When Bi₃Te₂Se in P3̄m1 is calculated with r2SCAN+rVV10, the real dielectric function ε1(633 nm) is 24 and the dielectric loss factor ε″ at 633 nm wavelength is 45.

We ran r2SCAN+rVV10 on GaSCl in Pmn2₁ and found that its mean atomic volume is 23 Å³/atom.

We ran r2SCAN+rVV10 on YPSe₂S₂ in P1̄ and found that its shortest P–S bond length is 2.07 Å, its shortest P–Se bond length is 2.16 Å and its shortest Y–S bond length is 2.80 Å.

When MgIrSn in P4/nmm is calculated with r²SCAN, the n(Ir 5d) per atom summed over filled states is 8.3, the mean energy of the filled iridium 5d states measured from the Fermi level is -3.00 eV, the n(Sn 5s) per atom summed over filled states is 1.6, the mean energy of the filled tin 5s states measured from the Fermi level is -7.82 eV, the n(Sn 5p) per atom summed over filled states is 3.2 and the mean energy of the filled tin 5p states measured from the Fermi level is -3.42 eV.

We ran r2SCAN+rVV10 on Rb₃Ba₂UTe₆ in C2/m and found that its n(Rb 4p) per atom summed over filled states is 6.0, its centre of gravity of the occupied Rb 4p states with respect to the top of the valence band is -10.73 eV, its n(Ba 5p) per atom summed over filled states is 6.0, its centre of gravity of the occupied Ba 5p states with respect to the top of the valence band is -12.52 eV, its n(U 6d) per atom summed over filled states is 2.6 and its n(U 5f) per atom summed over filled states is 2.9.

We ran r²SCAN on Sc₄Rh₁₂P in Im3̄m and found that its formation energy per atom is -0.8 eV/atom.

When LiLuPdSi in F-43m is calculated with r²SCAN, the formation energy per atom is -0.7 eV/atom.

When Ta₄CoP in I422 is calculated with r²SCAN, the L* is 77, the a* (CIELAB colour) is 2, the yellowness (b*) is 1 and the C*ab is 2.

When Mo₃Zn₃C in Fd3̄m is calculated with r²SCAN, the plasma energy is 1.17 eV, the root-mean-square Fermi velocity is 2.65 ×10⁵ m/s and the λ × ρ0 is 98.4 ×10⁻¹⁶ Ω m².

We ran r2SCAN+U on FeTiWO6 in P42nm and found that its largest magnetic moment from the spin density integrated over an atomic sphere is 3.47 μ_B and its energy change from the most favourable altermagnetic order to the most favourable competing order is -4.2 meV per magnetic atom.

When C₁₆H₁₇ClO in P1̄ is calculated with HSE06, the theoretical smallest direct gap is 4.16 eV and the theoretical energy gap including spin-orbit interaction is 4.07 eV.

We ran r2SCAN shifted to the HSE06 gap on RhSbTe in Pca2₁ and found that its refractive index na at 589 nm is 5.77, its refractive index nb at 589 nm is 5.62 and its refractive index at 589 nm for light polarized along c is 5.77.

We ran r²SCAN on Ba₂AgZn₃Sn₄ in P4̄m2 and found that its bare Drude plasma energy is 3.81 eV, its smallest eigenvalue of the unscreened plasma frequency tensor is 3.10 eV, its lowest plasmon frequency is 11.10 eV, its solar energy absorption of an opaque layer is 42 %, its VLT (10 nm film) is 23 % and its width of the photon-energy range with hyperbolic dispersion is 0.09 eV.

We ran r²SCAN on Sc₃Co₈Cu in R3m and found that its nearest-neighbour Co–Co distance is 2.38 Å, its shortest Sc–Co bond length is 2.70 Å and its shortest Co–Cu bond length is 2.73 Å.

When Ca₂MoO₄F in C2/m is calculated with r2SCAN+U shifted to the HSE06 gap, the direct-transition absorption onset at α = 1 × 10⁴ cm⁻¹ is 3.13 eV, the theoretical absorption edge offset above Eg is 0.38 eV, the direct-transition absorption onset at α = 10 × 10⁴ cm⁻¹ is 3.44 eV, the absorption coefficient at 589 nm from direct transitions is 0.00 per μm and the η_max of an ideal 0.5 μm thick solar cell (direct transitions only) is 3.7 %.

When CaMgGa in Pmmn is calculated with r²SCAN, the incompressibility is 41 GPa.